{"compound": "atomic carbon (one atom) on a pristine freestanding monolayer h-BN nanosheet", "method": "r2SCAN+rVV10", "remark": "not checked against measurements", "further energy gain over its best ordinary site (at a site where it displaces an atom of the sheet, at coarser settings) [eV]": 0.42}
{"compound": "one P atom on free-standing pristine monolayer 1H-WS2", "method": "r2SCAN+rVV10", "remark": "not checked against measurements", "further energy gain over its best ordinary site (at a site where it displaces an atom of the sheet, at coarser settings) [eV]": 1.44}